Simulation summary

the H-transfer step from adsorbed MoO(OH)I2 to the Mo(111) surface, MoO(OH)I2* → MoO2I2* + H* was studied in rev-vdW-DF2, where its zero-point correction to the forward barrier equals -0.15 eV.